DFT results

Crystal  Symmetry  Case  Theory  Result
GeW2S6  P21/c  -  r2SCAN+rVV10  density 5.31 g/cm³; energy above competing phases 40 meV/atom; cohesive energy 5.07 eV/atom
AlSeF$_{7}$  Cc, no. 9  -  r2SCAN meta-GGA  density 3.07 g/cm³; energy above competing phases 54 meV/atom; cohesive energy 4.03 eV/atom
Co$_{2}$TiIn  P6$_{3}$/mmc, no. 194  -  r2SCAN meta-GGA  density 7.95 g/cm³; energy above competing phases 107 meV/atom; cohesive energy 4.29 eV/atom; states at Fermi level 0.60 per eV per atom
MnFeIr  Cmcm  -  r2SCAN meta-GGA  density 12.52 g/cm³; energy above competing phases 111 meV/atom; cohesive energy 5.21 eV/atom; states at Fermi level 0.45 per eV per atom
Ca$_{3}$RhBi$_{3}$  P$\bar{6}$m2, no. 187  -  r2SCAN meta-GGA  density 6.87 g/cm³; energy above competing phases 113 meV/atom; cohesive energy 3.37 eV/atom; states at Fermi level 0.54 per eV per atom
TiRu2P3  Pmn21  no spin  r2SCAN+rVV10  density 6.67 g/cm³; cohesive energy 5.65 eV/atom; states at Fermi level 0.663 per eV per atom
MnTlAs  P4/nmm, no. 129  -  r2SCAN meta-GGA  density 7.55 g/cm³; cohesive energy 3.03 eV/atom; states at Fermi level 0.057 per eV per atom
Sr$_{4}$SiSe$_{2}$  C2/m, no. 12  -  r2SCAN meta-GGA  density 3.90 g/cm³; energy above competing phases 58 meV/atom; cohesive energy 3.91 eV/atom; states at Fermi level 0.02 per eV per atom